Simulation summary

ZnCl2(ads) → ZnCl(ads) + Cl(ads) on the Ir(111) surface; r2SCAN+rVV10//rev-vdW-DF2 (remark: this method puts whole depositions too far uphill); ΔE of reaction with adsorbates at infinite separation: -0.12 eV
monoclinic HfO2 (P21/c), clamped to the polar phase's (111) plane at +1% biaxial strain, in its own lowest orientation; DFT (r2SCAN) (remark: not checked against measurements); mean static k value at fixed strain: 18.6; static ε_zz at fixed strain, z along the film normal, the long axis at about 55° and the twofold axis at about 55° to z, and z within the obtuse angle: 20.0; one third of the trace of the optical dielectric tensor: 4.71; minimum principal value of the static relative permittivity tensor at fixed strain: 15.7; middle principal static relative permittivity at fixed strain: 19.5; highest principal component of the static clamped-strain permittivity: 20.5
chlorine transfer from adsorbed Al(CH3CH(CH3)O)Cl to the Al-terminated Al3Ti(110) surface leaving adsorbed Al(CH3CH(CH3)O); rev-vdW-DF2; Al–Cl distance in the transition state, breaking bond: 3.58 Å; imaginary frequency of the transition state (magnitude, rigid slab): 40 cm^-1; q_ads(TS), net Bader charge: -1.39 e; ZPE correction to E_a,fwd: -0.02 eV
otherwise H-covered Ge(001)-2×1, reaction PH3(g) → PH2* + H* (dissociative adsorption) at the two atoms of one dimer (bare Ge and bare Ge), 2.56 nm² cell; transition-state theory on r2SCAN+rVV10 (remark: this method missed its lab check on barriers); base-10 logarithm of the per-site rate (s⁻¹, per free site) of barrier crossing from the gas at 1 Torr and 300 °C: 3.8; base-10 logarithm of the per-site rate (s⁻¹, per free site) of barrier crossing from the gas at 1 Torr and 400 °C: 3.6; base-10 logarithm of the per-site rate (s⁻¹, per free site) of barrier crossing from the gas at 1 Torr and 500 °C: 3.4; log10 k (s⁻¹) for barrier crossing from the adsorbed state, 300 °C: 6.2; log10 k (s⁻¹) for barrier crossing from the adsorbed state, 400 °C: 7.1; log10 k (s⁻¹) for barrier crossing from the adsorbed state, 500 °C: 7.8
the coincidence interface of RuAl(110) with Ti(0001), matched at 10:18 surface cells, rotated by 5.3°, Ti strained by -2.2% and -4.2%; DFT (r2SCAN) (remark: this method missed its lab check; an idealized interface; the partner is strained, as a thick film wouldn't be); adhesion energy: 4.82 J/m²
silicon dangling bond back-bonded to one oxygen and two germanium atoms near the interface of HfO2/SiO2 on Si0.75Ge0.25(001) biaxially strained to match silicon, 0.4 Å into the Si0.75Ge0.25 from interface 4, the lower (001) face of Si0.75Ge0.25 against SiO2; HISS (remark: one site in one model; the same calculation in HSE06 failed its lab check on Si and SiC); +1/0 trap level above the Si0.75Ge0.25 valence band edge: 0.07 eV; 0/-1 trap level above the Si0.75Ge0.25 valence band edge: 1.04 eV
the gas-phase dissociative ionization e⁻ + Ni(OMe) → Ni⁺ + OCH3 + 2 e⁻; PBE0-D3(BJ)//ωB97X-D3(BJ) (remark: not checked against measurements; the double hybrid and the other functionals disagree); thermochemical onset at 0 K: 10.39 eV
C dangling bond (backed by three Si, a C adatom over a second-layer C) near the interface of SiO2 on the polar faces of 4H-SiC, 0.4 Å into the amorphous SiO2 from interface 1, the Si face, (0001), of 4H-SiC against SiO2; hybrid DFT (HSE06) (remark: one site in one model; shallow levels aren't counted); stable charge state in the p-type limit (E_F at the top of the 4H-SiC valence band): 1 e; equilibrium charge state at E_F = E_C in 4H-SiC: 0.00 e
[CrOF4(OH)]⁻ in aqueous solution, octahedral, singlet; ωB97M-V/SMD//B3LYP-D4 with no outer waters; smallest WBI between Cr and a bonded F atom: 0.34; largest WBI among the Cr–F bonds: 0.59; Cr–O(oxo) Wiberg bond order: 2.10; Cr–hydroxido Wiberg BO: 1.08
wz-AlN:Zn,Ta with 16.7% Zn and 8.33% Ta as percentages of all cation sites, stress-free, one quasi-random Al36Zn8Ta4N48 cell, lowest unconstrained path found for polarization reversal in 48 formula units; r2SCAN+rVV10; V_TS per cation: 22.21 Å^3; transition-state c/a ratio: 1.610; calculated band-gap energy (at the transition state): 1.99 eV
the gas-phase ligand exchange AlH(CH3)2 + Zn(C2H5)2 → AlH(C2H5)(CH3) + Zn(C2H5)(CH3); r2SCAN-D4//ωB97X-D3(BJ) (remark: not checked against measurements; the saddle lies below the separated products; part of the path wasn't followed, so the barrier may be higher); Δ‡H at 298 K referenced to the separated reactants (singlet reaction path): -52.4 kJ mol⁻¹
rock-salt LuS in Fm-3m; r2SCAN + Boltzmann transport with electron-phonon scattering (remark: this method missed its lab check on Hall coefficients for a constant mean free path; the phonons aren't converged); initial slope dρ_H/dB of the ordinary Hall resistivity at 295 K (negative if electron-like): -2.07 ×10⁻¹⁰ m³/C; phonon-limited μ_H(295 K): 7.9 cm²/Vs